At the SevenNet-0 (machine-learned potential) level, ordered Mg0.5Zn0.5HfO3 (No. 146) shows an E_form of -2.93 eV/atom. At the r2SCAN level, ordered GeS0.75Se0.25Te (No. 156) (at the lattice parameters of Sn4S3SeTe4) (remark: doubtful: a control may not isolate what it is meant to, or may not be quite as described) shows a near-Fermi-level density of states (DOS, window half-width ≈ 0.4 eV) of 0.647 states/eV per atom. According to PBEsol, lithium titanosilicate (No. 129) ((001) biaxial strain, ε_∥ = +1.5%, ε_⊥ = 0) has a hole effective mass (harmonic mean over directions) of 1.512 mₑ, an E(ε) − E(0) of 3.883 meV per atom and a ⟨σ_∥⟩ (tension positive) of 4.536 GPa. According to PBEsol, defect chalcopyrite CdIn2Te4 (I-4) (+1.6% uniaxial strain along [001]) has a lowest q = 0 optical phonon frequency ν_opt (minus sign if imaginary) of 45.07 cm^-1.